First-principles data

formula & system & method & IP [eV] \\
\hline
Bi$_{2}$Te$_{3}$ & ultrathin sheet & HSEsol & 5.87 \\